Calculated properties

HSE06 run on KAlH4 (space group I41/a) finished: calculated direct gap Eg^dir = 6.12 eV